Crystal, Symmetry, System, Method, Remark, Result
alpha-Al2O3, R-3c, "C on Al's site next to Ca on Al's site, charge -3, C1 symmetry, atom: the defect's C, with 2 O, 1 Al and 1 Ca as neighbours", DFT-r2SCAN, -, on-site force constant along the stiffest axis (all other atoms fixed) 33.9 eV/Å²; self-force constant along the middle principal axis with the rest of the lattice frozen 21.8 eV/Å²; on-site force constant along the softest direction (all other atoms fixed) 15.2 eV/Å²
bixbyite yttrium sesquioxide, -, "N–Si defect pair (N_O–Si_Y), charge 0, C1 symmetry, atom: the defect's Si, with 3 O and 1 N as neighbours", DFT-r2SCAN, -, on-site force constant along the stiffest axis (all other atoms fixed) 33.4 eV/Å²; self-force constant along the middle principal axis with the rest of the lattice frozen 27.7 eV/Å²; on-site force constant along the softest direction (all other atoms fixed) 26.7 eV/Å²
4H-SiC, P63mc, "interstitial C next to interstitial F, 4H polytype, charge -2, Cs symmetry, atom: the defect's F, with 4 Si and 6 C as neighbours", DFT-r2SCAN, further local modes may be missing, on-site force constant along the stiffest axis (all other atoms fixed) 16.5 eV/Å²; self-force constant along the middle principal axis with the rest of the lattice frozen 13.7 eV/Å²; on-site force constant along the softest direction (all other atoms fixed) 9.95 eV/Å²
ferroelectric orthorhombic hafnium(IV) oxide, -, "Si–O defect pair (Si_Hf–O_i), charge 0, C1 symmetry, atom: the defect's O, with 1 O, 1 Si and 1 Hf as neighbours", DFT-r2SCAN, the structure may be metastable in r2SCAN, on-site force constant along the stiffest axis (all other atoms fixed) 38.3 eV/Å²; self-force constant along the middle principal axis with the rest of the lattice frozen 17.7 eV/Å²; on-site force constant along the softest direction (all other atoms fixed) 4.50 eV/Å²
C, Fd-3m, "interstitial N, charge -1, C2v symmetry, atom: the defect's N, with 3 C as neighbours", DFT-r2SCAN, -, on-site force constant along the stiffest axis (all other atoms fixed) 100.7 eV/Å²; self-force constant along the middle principal axis with the rest of the lattice frozen 74.0 eV/Å²; on-site force constant along the softest direction (all other atoms fixed) 12.1 eV/Å²
gallium monoarsenide, -, "As–H defect pair (As_Ga–H_i), charge +1, C3v symmetry, atom: the defect's H, with 1 As as neighbours", DFT-r2SCAN, -, on-site force constant along the stiffest axis (all other atoms fixed) 16.3 eV/Å²; self-force constant along the middle principal axis with the rest of the lattice frozen 1.97 eV/Å²; on-site force constant along the softest direction (all other atoms fixed) 1.96 eV/Å²; harmonic ZPE(H) − ZPE(D) 64 meV
2H-tungsten(IV) sulfide, P63/mmc, "N–Ta defect pair (N_S–Ta_W), 2H polytype, at the measured lattice, charge 0, Cs symmetry, atom: the defect's N, with 2 W and 1 Ta as neighbours", DFT-r2SCAN, -, on-site force constant along the stiffest axis (all other atoms fixed) 19.6 eV/Å²; self-force constant along the middle principal axis with the rest of the lattice frozen 18.2 eV/Å²; on-site force constant along the softest direction (all other atoms fixed) 17.1 eV/Å²
wurtzite AlN, P63mc, "B on Al's site next to S on N's site, charge -1, Cs symmetry, atom: the defect's B, with 3 N and 2 Al as neighbours", DFT-r2SCAN, -, on-site force constant along the stiffest axis (all other atoms fixed) 19.0 eV/Å²; self-force constant along the middle principal axis with the rest of the lattice frozen 14.3 eV/Å²; on-site force constant along the softest direction (all other atoms fixed) 12.5 eV/Å²
zinc-blende GaP, F-43m, "N on P's site next to Zn on Ga's site, charge -1, C3v symmetry, atom: the defect's N, with 3 Ga and 1 Zn as neighbours", DFT-r2SCAN, -, on-site force constant along the stiffest axis (all other atoms fixed) 13.2 eV/Å²; self-force constant along the middle principal axis with the rest of the lattice frozen 13.2 eV/Å²; on-site force constant along the softest direction (all other atoms fixed) 9.24 eV/Å²
cadmium(II) telluride, -, "Cl–Na defect pair (Cl_Te–Na_Cd), charge 0, C3v symmetry, atom: the defect's Na, with 1 Cl and 3 Te as neighbours", DFT-r2SCAN, the cell may be too small, on-site force constant along the stiffest axis (all other atoms fixed) 2.90 eV/Å²; self-force constant along the middle principal axis with the rest of the lattice frozen 1.80 eV/Å²; on-site force constant along the softest direction (all other atoms fixed) 1.79 eV/Å²